{"formula": "low-density amorphous structure of InGaZnO4 at 5.24 grams per cubic centimetre", "case": "O atom (bonded to 2 In and 1 Zn at 1.92 to 2.05 Å), quenched structure 1, no defects", "xc": "HSE06 on r2SCAN geometries", "remark": "such values missed their lab check; a learned potential made the glass; the sign means little, as η is near 1", "NQCC C_Q for ¹⁷O [MHz]": -5.60}